Calculated properties

According to r2SCAN+U, Mn2Ba4O7 (space group Cmce) has a root mean square displacement (RMSD) of Ba along the crystallographic a axis at 298 K of 0.075 Å, a b-axis RMS displacement of Ba at 298 K of 0.083 Å, a r.m.s. amplitude of thermal vibration of Ba along the c-axis at T = 298 K of 0.081 Å, a root mean square displacement (RMSD) of Mn along the crystallographic a axis at 298 K of 0.067 Å, a b-axis RMS displacement of Mn at 298 K of 0.066 Å and a r.m.s. amplitude of thermal vibration of Mn along the c-axis at T = 298 K of 0.066 Å.